Formula  Case  Method  Remark  Thermochemical threshold energy at 0 K [eV]
gas-phase dissociative ionization e⁻ + Ta(NtBu)(NMe2) → Ta(NMe2)⁺ + NtBu + 2 e⁻  -  PBE0-D3(BJ)//ωB97X-D3(BJ)  not checked against measurements; a ground state's spin is unsure  12.15
gas-phase dissociative electron attachment e⁻ + Mo(NtBu)2H → Mo(NtBu)2⁻ + H  -  r²SCAN-D4//ωB97X-D3(BJ)  not checked against measurements  1.82
ionizing collision of an electron with a free IrOI molecule producing IrI + O⁺ + 2e  -  B2GP-PLYP-D3(BJ)//ωB97X-D3(BJ)  not checked against measurements; a ground state's spin is unsure  18.72
gas-phase dissociative electron attachment e⁻ + BMe2 → BMe + CH3⁻  -  r²SCAN-D4//ωB97X-D3(BJ)  not checked against measurements  3.56
gas-phase ion-pair formation e⁻ + SnCpCl3 → SnCpCl2⁺ + Cl⁻ + e⁻  -  B2GP-PLYP-D3(BJ)//ωB97X-D3(BJ)  not checked against measurements  7.40
gas-phase ion-pair formation e⁻ + CuCp → Cu⁺ + Cp⁻ + e⁻  -  ωB97M-V//ωB97X-D3(BJ)  not checked against measurements  8.29
gas-phase ion-pair formation e⁻ + ZnH(SiMe3) → ZnH⁻ + SiMe3⁺ + e⁻  -  ωB97M-V//ωB97X-D3(BJ)  not checked against measurements  8.16
the gas-phase dissociative electron attachment e⁻ + AcOtBu → tBu⁻ + OAc  parent molecule: tert-butyl acetate  B2GP-PLYP-D3(BJ)//ωB97X-D3(BJ)  not checked against measurements  3.79
gas-phase dissociative ionization e⁻ + EtCpH → C5H5⁺ (SMILES [C]1=CC=CC1) + C2H5 + 2 e⁻  parent molecule: 1-ethylcyclopentadiene  ωB97M-V//ωB97X-D3(BJ)  a ground state's spin is unsure  12.78
dissociation of an isolated CuH2 molecule into CuH and H⁻ upon capture of a free electron  -  B2GP-PLYP-D3(BJ)//ωB97X-D3(BJ)  not checked against measurements  0.08
dissociative electron attachment to gas-phase MnH(CO)5 yielding Mn(CO)5⁻ + H  -  ωB97M-V//ωB97X-D3(BJ)  not checked against measurements; far from the other functionals; the double hybrid and the other functionals disagree  0.65
dissociative electron attachment to gas-phase GaHF2 yielding GaF2⁻ + H  -  ωB97M-V//ωB97X-D3(BJ)  not checked against measurements  0.45